First-principles data

[HSE06 hybrid DFT] Ir2Si (#62), Ni on the Si site, on 1 of 8 sublattice sites: density of states within about 0.4 eV of the Fermi level = 0.348 states/eV per atom
[r2SCAN+SOC] TiTaGe (P31m), Nb substituting for Ti, 1 in 9: density of states within about 0.4 eV of the Fermi level = 0.754 states/eV per atom
[BEEF-vdW] Ba3SrCa2Mg2 (#71): density of states within about 0.4 eV of the Fermi level = 1.244 states/eV per atom
[r2SCAN+SOC] Nb4SnC2P (#187), Al on the Sn site, on 1 of 4 sublattice sites: density of states within about 0.4 eV of the Fermi level = 0.410 states/eV per atom
[DFT (PBEsol)] PtS2 (#58): density of states within about 0.4 eV of the Fermi level = 0.490 states/eV per atom
[AM05] Cs2MoBr6 (#225), Se on the Br site, on 1 of 24 sublattice sites: density of states within about 0.4 eV of the Fermi level = 0.376 states/eV per atom, spin polarisation near the Fermi level = 97.61 %, net spin moment of the cell = 7.001 μB, largest spin moment on one atom = 1.745 μB
[r2SCAN+SOC] Hf4ZrS8Te2 (#156), As on the S site (site 2 of 8), on 1 of 24 sublattice sites: density of states within about 0.4 eV of the Fermi level = 0.199 states/eV per atom
[r2SCAN meta-GGA] Ba3ScTi2O9 (#164), neutral missing Ba atom (site 1 of 2), periodic cell with 30 atoms (remark: doubtful): density of states within about 0.4 eV of the Fermi level = 0.307 states/eV per atom, spin polarisation near the Fermi level = 15.44 %, net spin moment of the cell = 2.006 μB, largest spin moment on one atom = 0.816 μB
[rev-vdW-DF2] CaPdIn5 (#123): density of states within about 0.4 eV of the Fermi level = 0.363 states/eV per atom
[r2SCAN meta-GGA] NbB3 (C2/c), Ta substituting for Nb, 25% Ta: density of states within about 0.4 eV of the Fermi level = 0.227 states/eV per atom
[DFT-LDA] Ti2TaMoCo8 (Pmm2), Zr substituting for Ti (next to 12 Co, 2 Ta and 2 Ti), 1 in 4: density of states within about 0.4 eV of the Fermi level = 1.493 states/eV per atom, largest spin moment on one atom = 0.000 μB
[r2SCAN meta-GGA] LaFeCN (P4/nmm), Mn substituting for Fe, 1 in 8: density of states within about 0.4 eV of the Fermi level = 0.313 states/eV per atom, spin polarisation near the Fermi level = 27.71 %, net spin moment of the cell = 13.9 μB, largest spin moment on one atom = 2.125 μB
[DFT (PBEsol)] ScNi2P2 (#164): density of states within about 0.4 eV of the Fermi level = 0.697 states/eV per atom
[DFT (PBEsol)] CaPd4Al6 (#187), neutral missing Pd atom (9-fold site), periodic cell with 33 atoms: density of states within about 0.4 eV of the Fermi level = 0.357 states/eV per atom
[HISS] ScHf2Ga9 (#123), neutral missing Sc atom, periodic cell with 48 atoms: density of states within about 0.4 eV of the Fermi level = 0.287 states/eV per atom
[HSE06 hybrid DFT] CaMg2Au2 (#123), neutral Au-on-Ca antisite defect, periodic cell with 30 atoms (remark: doubtful: the cell's symmetry or starting geometry may have kept it from a lower structure): density of states within about 0.4 eV of the Fermi level = 0.357 states/eV per atom